Calculated properties

Lu5Au2Te2 (space group Cmce) by r2SCAN+rVV10 => number of 5d electrons per lutetium atom in filled states 2.2, centroid of the occupied Lu 5d PDOS (EF = 0) -2.60 eV, number of 4f electrons per lutetium atom in filled states 14, centroid of the occupied Lu 4f PDOS (EF = 0) -5.41 eV, number of 5d electrons per gold atom in filled states 9.4, centroid of the occupied Au 5d PDOS (EF = 0) -5.34 eV
Mg₆Ba₄F₁₉ (space group I23, No. 197) by r²SCAN => number of 5p electrons per barium atom in filled states 6.0, centroid of the occupied Ba 5p PDOS (EF = 0) -16.59 eV, number of 2p electrons per fluorine atom in filled states 5.8, centroid of the occupied F 2p PDOS (EF = 0) -9.48 eV
SnCuBaAs₂ (space group C2/m, No. 12) by r2SCAN+rVV10 => number of 5p electrons per barium atom in filled states 6.0, centroid of the occupied Ba 5p PDOS (EF = 0) -13.73 eV, number of 3d electrons per copper atom in filled states 9.7, centroid of the occupied Cu 3d PDOS (EF = 0) -2.96 eV, number of 5s electrons per tin atom in filled states 1.6, centroid of the occupied Sn 5s PDOS (EF = 0) -7.06 eV
dolerophanite (copper oxysulfate) by r²SCAN => number of 3d electrons per copper atom in filled states 9.2, centroid of the occupied Cu 3d PDOS (E_VBM = 0) -2.08 eV, number of 3p electrons per sulfur atom in filled states 1.2, centroid of the occupied S 3p PDOS (E_VBM = 0) -7.55 eV, number of 2p electrons per oxygen atom in filled states 5.0, centroid of the occupied O 2p PDOS (E_VBM = 0) -4.24 eV